First-principles data

Compound  Space group  Case  Functional  Remark  Result
Ta₅VMo₄  P4/mmm, no. 123  -  DFT (PBEsol)  -  density of states within about 0.2 eV of the Fermi energy 0.863 states/eV per atom; isotropic shear modulus μ (Hill approximation) 79.81 GPa; VRH Young's modulus 215.2 GPa; C11 388.7 GPa; C12 145.0 GPa; C13 170.5 GPa
Ca₅MnP₄(010)  Cm, no. 8  4.0 Å thick  HSE06 hybrid DFT  not the ground state  total magnetic moment per atom 0.50 μ_B/atom
Sr₂Au₄AlSn₃  P4̄m2, no. 115  barium substitutional on strontium (Ba(Sr)), substituted fraction x = 1/6  optB88-vdW  -  density of states within about 0.4 eV of the Fermi energy 0.421 states/eV per atom
ScZrIrAg(110)  F4̄3m, no. 216  7.0 Å thick  r2SCAN+SOC  -  density of states within about 0.2 eV of the Fermi energy 0.721 states/eV per atom
Sr2MgAu4Si3  P-4m2  Ga substituting for Si (4-fold site), 1 in 12  DFT (PBEsol)  -  density of states within about 0.4 eV of the Fermi energy 0.406 states/eV per atom
Ti₈GaC₄  I4/m, no. 87  neutral carbon self-interstitial (Cᵢ), 26-atom supercell  HISS  -  density of states within about 0.4 eV of the Fermi energy 0.335 states/eV per atom
BaSr3Ir2O9  P-3m1  -  MACE-MPA-0 (machine-learned potential)  -  C44 49.78 GPa; highest zone-center phonon frequency of the computed cell 739.9 1/cm; Voigt-Reuss-Hill Poisson ratio ν_VRH 0.276; v_L (polycrystal) 4.630 km s⁻¹; polycrystalline transverse sound velocity 2.576 km s⁻¹; Debye temperature from elastic constants 337.4 K
NaCaClBr₂(100)  Cmcm, no. 63  6.2 Å thick  r2SCAN meta-GGA  -  CBM depth below vacuum 1.55 eV
Hf₂NbMo₃  R3̄m, no. 166  zirconium substitutional on hafnium (Zr(Hf)), substituted fraction x = 1/8  r2SCAN meta-GGA  -  energy of substitution 0.08 eV
In2PSb  P3m1  Ge substituting for P, 1 in 9  rev-vdW-DF2  -  density of states within about 0.4 eV of the Fermi energy 0.146 states/eV per atom
SrCa₄Ag₂(001)  P2₁/m, no. 11  8.2 Å thick  MS0  doubtful  density of states within about 0.2 eV of the Fermi energy 0.667 states/eV per atom
ScZrSnC(112̄0)  P6̄m2, no. 187  8.3 Å thick  HSE03  -  work function φ 3.36 eV
MgZn₇Se₂Te₆  P1, no. 1  neutral selenium antisite on the tellurium site (Se(Te)) (site 5 of 6), 32-atom host supercell, chemical potentials taken from the elemental phases  r2SCAN+rVV10  -  defect formation enthalpy ΔH_f -0.75 eV
BaPd₂Ge(112̄0)  P6₃/mmc, no. 194  8.8 Å thick  r2SCAN meta-GGA  -  surface energy γ 0.90 J m⁻²
Cu₂SiS₃(110)  Cmc2₁, no. 36  5.4 Å thick  r2SCAN meta-GGA  -  CBM depth below vacuum 4.55 eV
Pb₂AsI  R3m, no. 160  -  GAM  -  density of states within about 0.4 eV of the Fermi energy 0.103 states/eV per atom